Calculated properties

When a shorted capacitor of polar (Pca21) Hf0.5Zr0.5O2 (001) between W(110) electrodes (8 cation planes thick, ordered alloy, at +1% biaxial strain, bcc W strained to fit the film, abrupt single-domain model, polarization counted from cubic fluorite, planes counted from the interface that the polarization points away from) is calculated with r²SCAN+rVV10 (remark: not checked against measurements), the DOS at the Fermi level in cation layer 7 is 0.0093 per eV per cation and the DOS at the Fermi level in cation layer 8 is 0.23 per eV per cation.

When the gas-phase dissociative electron attachment e⁻ + GaF2(NH2) → GaF(NH2)⁻ + F is calculated with r²SCAN-D4//ωB97X-D3(BJ) (remark: not checked against measurements), the thermochemical reaction threshold ΔE(0 K) is 3.34 eV.

We ran transition-state theory on r²SCAN+rVV10 on the reaction O-HfCl2(OH)* + H2O → O-HfCl(OH)2* + HCl (co-reactant's ligand exchange; following O-H* + HfCl4 → O-HfCl3* + HCl and then O-HfCl3* + H2O → O-HfCl2(OH)* + HCl; the grafted Hf is bonded to one O and one OH of the surface) on α-cristobalite SiO2(101) with single silanols (one OH per surface Si) at 4.9 per nm² (cell cross-section 1.63 nm² parallel to the surface) (remark: this method missed its lab check on barriers; the products lie above the transition state) and found that its log10 of the reaction rate per free site in s⁻¹ from the gas at 1 Torr and 200 °C is 2.7, its log10 of the reaction rate per free site in s⁻¹ from the gas at 1 Torr and 300 °C is 2.7, its log10 of the reaction rate per free site in s⁻¹ from the gas at 1 Torr and 400 °C is 2.8, its log10 of the surface reaction rate constant in s⁻¹, starting from the adsorbed state, at 100 °C is 2.2, its log10 of the surface reaction rate constant in s⁻¹, starting from the adsorbed state, at 200 °C is 4.6 and its log10 of the surface reaction rate constant in s⁻¹, starting from the adsorbed state, at 300 °C is 6.3.

When the etch step *Al + *NH2 + HF(g) → *Al-F + NH3(g) (HF turning NH2 into NH3) on AlN(0001), with NH2 on three in four of the top Al atoms and NH3 on the rest (1.00 nm² cell) is calculated with HSE06-D3(BJ)//r²SCAN+rVV10 (remark: not checked against measurements; the polar slab has an unscreened field), the ΔE_rxn with reactants and products at infinite separation is -1.50 eV, the E(separated products) − E(separated reactants) at the best site found is -1.56 eV and the E(adsorbed products) − E(separated reactants) is -0.31 eV.